Computed values

| Formula | Symmetry | System | Theory | Remark | Result |
|---|---|---|---|---|---|
| Sc2ZrCo3 | P-3m1 | neutral Co-on-Zr antisite, 36-atom cell, from the pure elements | PBEsol | - | formation energy 1.9 eV |
| (001) Pd8GaGe2 surface | Immm | 5.8-Å-thick slab | HSE06 | - | calculated band gap 0.0 eV |
| Ag2In | Pnma | (010) surface, 6.3 Å film | r2SCAN | - | mean distance to the nearest neighbour 2.893 Å; distance between the film's outermost nuclei 4.513 Å; shortest distance between two atoms 2.854 Å |
| Rh3NiB2 | C2/m | - | r2SCAN | - | volume 11 Å³ per atom |
| Ti5In | P-62m | Va(In)^{0}, calculated in a cell of 36 atoms | r2SCAN | - | density of states within about 0.4 eV of the Fermi level 1.106 states/eV per atom |
| RhMnSe4 | P2/m | 2D sheet, layer count 1 | HSE06 | - | net magnetic moment 0.4 μB per atom |
| (110) Ca3PbH2 surface | Cmcm | 20.8-Å-thick slab | HSE06 | - | electron affinity 2.7 eV |
| Cu2HfSe2S | P21/m | - | PET-MAD-S 1.6 (machine-learned potential) | - | transverse speed of sound in a polycrystal 1.969 km/s; elastic Debye temperature 239.8 K |
| Mg6Ir2Ag | P-3m1 | - | PBEsol | without LO-TO splitting | highest zone-center phonon frequency 333 cm⁻¹ |
| Zr2O | - | thin film exposing the (010) face, approximately 8 Å thick, with Sn on the outermost Zr sites | HSE06 | - | work function 4.2 eV |
| CoNbGe2 | P4/nmm | - | BEEF-vdW | - | density of states within about 0.2 eV of the Fermi level 0.553 states/eV per atom |
| Nb5W2Mo5 | C2/m | Va(Nb)^{0} (next to 6 Mo, 6 Nb and 2 W), calculated in a cell of 36 atoms | r2SCAN+SOC | - | density of states within about 0.4 eV of the Fermi level 0.661 states/eV per atom |